Calculated properties

When the WOF4···HF reactant complex on the gas-phase addition pathway to W(OH)F5 (2S+1 = 1) is calculated with PW6B95-D3(BJ)//ωB97X-D3(BJ) (remark: not checked against measurements), the 298 K enthalpy referenced to the isolated reactants is -35.2 kJ/mol.
We ran PBEsol on HSE06 geometries on gold substituting for silicon (AuSi) in 3C-silicon carbide [F-43m, cubic] (3C polytype, charge -1, spin 1, about C3v symmetry, nucleus: Si with 4 C at 1.83 to 1.89 Å, 3.16 Å from the atom with the most spin, mean of 3 alike) (remark: the ground state is unsure) and found that its net spin within the atom's Voronoi cell is 0.006 electrons.